| formula | symmetry | case | method | remark | result |
|---|---|---|---|---|---|
| gas-phase reaction SiCl3(CH2CH2CH3) + Si(OH)(NH2)3 → Si(NH2)3(OSiCl2(CH2CH2CH3)) + HCl | - | second reactant: a molecular model of a silanol on nitride; surface modeled: silicon nitride | transition-state theory with Eckart tunneling on PW6B95-D3(BJ)//ωB97X-D3(BJ) | not checked against measurements; part of the path wasn't followed, so the barrier may be higher | log10 of the rate constant in cm³ molecule⁻¹ s⁻¹ (100 °C, high-pressure limit) -21.7; log10 of the rate constant in cm³ molecule⁻¹ s⁻¹ (200 °C, high-pressure limit) -20.5; log10 of the rate constant in cm³ molecule⁻¹ s⁻¹ (300 °C, high-pressure limit) -19.8; log10 of the rate constant in cm³ molecule⁻¹ s⁻¹ (400 °C, high-pressure limit) -19.3 |
| a C dangling bond (backed by three Si) with added F near the interface of SiO2 on the polar faces of 4H-SiC | - | 0.9 Å into the 4H-SiC from interface 2, the C face, (000-1), of 4H-SiC against SiO2 | DFT (r2SCAN) | one site in one model; the site was built around H, so may be tight; a lower structure may be missing; not checked against measurements | binding energy (positive if bound) relative to interstitial F 7.3 Å into the 4H-SiC (Fermi level at the VBM of 4H-SiC) 3.61 eV; binding energy (positive if bound) relative to interstitial F 7.3 Å into the 4H-SiC (Fermi level at mid-gap of 4H-SiC) 3.69 eV; binding energy (positive if bound) relative to interstitial F 7.3 Å into the 4H-SiC (Fermi level at the CBM of 4H-SiC) 1.26 eV |
| gaseous ZnCl(dmp) | - | name: chloro(3-dimethylaminopropyl)zinc | r2SCAN-D4//ωB97X-D3(BJ) | not checked against measurements | vertical ionization energy 8.25 eV; adiabatic ionization energy 7.72 eV |
| NiHg4 | Im-3m, cubic | r2SCAN-relaxed structure | DFT (PBEsol) | - | mean Fermi velocity 6.61 ×10⁵ m/s |
| reactant complex (RC) of the oxidative addition RhCl(PF3)2(g) + CH3OH(g) → RhH(CH3O)Cl(PF3)2(g) | - | singlet state | r2SCAN-D4//ωB97X-D3(BJ) | not checked against measurements | enthalpy at 298 K relative to the separated reactants -114.4 kJ/mol |
| pristine Co(0001) | - | reaction Hf(NMe2)4 → C8H23HfN4* + H* (by C-H scission; Hf(NMe2)4 = tetrakis(dimethylamido)hafnium) at a full inhibitor layer of bis(dimethylamino)dimethylsilane (bound by SiMe2(NMe2)2 → SiC6H17N2* + ½ H2; 0.7 per nm²), surface cell area 1.47 nm², p = 10 Pa | transition-state theory on optB88-vdW//r2SCAN+rVV10 | not checked against measurements; assumes that the H is carried off; with estimated vibrations | log10 of the net rate per site in s⁻¹, ignoring competing reactions (150 °C) -4.6; log10 of the net rate per site in s⁻¹, ignoring competing reactions (250 °C) -2.1; log10 of the net rate per site in s⁻¹, ignoring competing reactions (350 °C) -2.6 |
| Zr + Bi system (two neutral atoms in free space) | - | lab energies for Bi on stationary Zr, classical scattering off the repulsive wall of the lowest electronic state found | scalar-relativistic r2SCAN | not checked against measurements | nuclear stopping cross section (at 329 eV) 824 eV Å²; nuclear stopping cross section (at 987 eV) 1560 eV Å²; nuclear stopping cross section (at 3291 eV) 2930 eV Å²; nuclear stopping cross section (at 9873 eV) 4840 eV Å² |
| the aqueous cleavage of the Si-O bond of Si(OSiH3)2(OH)-OSiH3 (a cluster model of SiO2) by HF with acetic acid | - | 3 further explicit waters, etchant at 1 mol/L, its parts already together, associative path | ωB97M-V/C-PCM//B3LYP-D4 | this method missed its lab check | Gibbs energy of the reactant complex relative to the separated reactants (25 °C) 33.0 kJ/mol; Gibbs energy of the first transition state relative to the separated reactants (Si-F forms and H transfer, 25 °C) 59.7 kJ/mol; Gibbs energy of the first intermediate relative to the separated reactants (adduct, 25 °C) 48.6 kJ/mol; Gibbs energy of the second intermediate relative to the separated reactants (adduct, 25 °C) 49.2 kJ/mol; Gibbs energy of the product complex relative to the separated reactants (25 °C) 24.3 kJ/mol |
| amorphous Ga2O3 | - | O atom (bonded to 3 Ga; 3.56 Å from the defect) at an O vacancy holding one H (charge +1; as H on metal; the missing O was bonded to 3 Ga; nearest metals Ga at 1.7 Å, Ga at 1.8 Å, Ga at 2.4 Å, Ga at 3.0 Å and Ga at 3.1 Å) | LAK on r2SCAN geometries | such values missed their lab check; a learned potential made the glass; includes a lasting rearrangement of the glass | quadrupole coupling C_Q of ¹⁷O 5.01 MHz |
| polar orthorhombic (Pca21) HfO2 with Ce on 6.25% of the cation sites, with the dopants filling adjacent cation planes in turn, normal to the polar phase's c axis | - | stress-free, Hf30Ce2O64 cell, uniform polarization reversal through the tetragonal structure | r2SCAN+rVV10 | this method missed its lab check; real films switch at far lower fields | intrinsic coercive field from the path's steepest slope (forward) 16.2 MV/cm; intrinsic coercive field from the path's steepest slope (backward) 16.5 MV/cm |
| Al0.67Sc0.33N:B (16.7 cat%), layered hexagonal structure with the layers fixed flat | - | lattice-matched in plane to wurtzite (0001), biaxially strained by +3%, one SQS supercell (Al24Sc16B8N48) | DFT (LDA) | not checked against measurements | lattice constant a 3.295 Å; lattice constant c 4.490 Å |
| a free-standing (-101) film of 7 cation layers cut from monoclinic (P21/c) ZrO2 | - | bare | one-shot HSE06 on r2SCAN+rVV10 orbitals and geometries | not checked against measurements; the k-mesh can miss a band edge | electron affinity (from the bulk band edge, mean of both faces) 2.10 eV |